MgCd2Hg2Te5 (space group Imm2) / DFT-HSE06 (remark: without LO-TO splitting) / highest optical phonon frequency at Γ 265 cm^-1
Ag₂InGaTe₄ (space group I4̄2m, No. 121) / DFT-PBEsol (remark: without LO-TO splitting) / highest optical phonon frequency at Γ 206 cm^-1
BaMgAsF (space group P4/nmm), on the lattice of BaMgPF / DFT-PBEsol (remark: without LO-TO splitting) / highest optical phonon frequency at Γ 330 cm^-1
Mg2NiPd (space group Fm-3m) / DFT-r2SCAN (remark: without LO-TO splitting) / highest optical phonon frequency at Γ 310 cm^-1
TiF₃ (titanous fluoride) (space group Pm3̄m, No. 221) / optB88-vdW (remark: without LO-TO splitting) / highest optical phonon frequency at Γ 545 cm^-1
CsMg₄P₂As (space group P4/mmm, No. 123) / SG4 (remark: without LO-TO splitting) / highest optical phonon frequency at Γ 347 cm^-1
Sr2Mg2HfScPt4 (space group C222) / DFT-r2SCAN (remark: without LO-TO splitting) / highest optical phonon frequency at Γ 311 cm^-1
TiCu₃S₄ (space group I4̄2m, No. 121) / DFT-PBEsol (remark: without LO-TO splitting) / highest optical phonon frequency at Γ 400 cm^-1
CuAlSn₂O₆ (space group R3, No. 146), pressure: 8 GPa / DFT-r2SCAN (remark: without LO-TO splitting) / highest optical phonon frequency at Γ 717 cm^-1
GaAl₃N₃Sb (space group Cm, No. 8) / PET-MAD-S 1.6 (machine-learned potential) (remark: without LO-TO splitting) / highest optical phonon frequency at Γ 872 cm^-1
Cu₃AgIn (space group Cm, No. 8) / DFT-PBEsol (remark: without LO-TO splitting) / highest optical phonon frequency at Γ 201 cm^-1
MgRuIrAl (space group F4̄3m, No. 216) / DFT-HSE06 (remark: without LO-TO splitting) / highest optical phonon frequency at Γ 359 cm^-1
AuPbAs (space group P3m1, No. 156) / DFT-r2SCAN (remark: without LO-TO splitting) / highest optical phonon frequency at Γ 160 cm^-1
W2N (space group R-3m), at 8 GPa / WC (remark: without LO-TO splitting) / highest optical phonon frequency at Γ 655 cm^-1
Ca₁₀CuAg (space group I4/mmm, No. 139), +2.4% biaxial strain in (110), no Poisson relaxation / PET-OMat-S (machine-learned potential) (remark: without LO-TO splitting) / highest optical phonon frequency at Γ 167 cm^-1
B2 PtAl (space group Pm-3m) / PET-OMAD-S (machine-learned potential) (remark: doubtful: this method may have relaxed the cell to another structure than the given one; without LO-TO splitting) / highest optical phonon frequency at Γ 227 cm^-1
Si₆CSn₂Ge₃ (space group C2, No. 5), (001)-plane biaxial strain: +0.8% / SevenNet-0 (machine-learned potential) (remark: without LO-TO splitting) / highest optical phonon frequency at Γ 565 cm^-1
Ca2In4SO7 (space group R3m) / DFT-r2SCAN (remark: without LO-TO splitting) / highest optical phonon frequency at Γ 572 cm^-1
Al3B2P3As2 (space group R3m), -1.5% biaxial strain in the (0001) plane / DFT-PBEsol (remark: doubtful: the smearing may have much effect on the result; without LO-TO splitting) / highest optical phonon frequency at Γ 733 cm^-1
BaRh2GeAs (space group I4mm), +3% biaxial strain in the (001) plane, other dimensions held / DFT-r2SCAN (remark: without LO-TO splitting) / highest optical phonon frequency at Γ 232 cm^-1
CaCl2-type platinic oxide, uniaxial [001] strain of -3% / PET-OMAD-S+D3(BJ) (machine-learned potential) (remark: without LO-TO splitting) / highest optical phonon frequency at Γ 706 cm^-1 [experiment: unstrained PtO2 (α, P-3m1): highest zone-centre phonon 560 cm⁻¹ (Eg, highest of Raman-active modes only, Raman scattering)]
α-SnS (space group Pnma), -0.75% uniaxial strain along [010] / PET-MAD-S 1.6 (machine-learned potential) (remark: without LO-TO splitting) / highest optical phonon frequency at Γ 278 cm^-1
Sn3Ge2Si3 (space group P3m1), at 1 GPa / DFT-r2SCAN (remark: without LO-TO splitting) / highest optical phonon frequency at Γ 378 cm^-1
Sn5ZnS3Se3 (space group R3), on the lattice of Cd5ZnS3Se3 / DFT-PBEsol (remark: without LO-TO splitting) / highest optical phonon frequency at Γ 285 cm^-1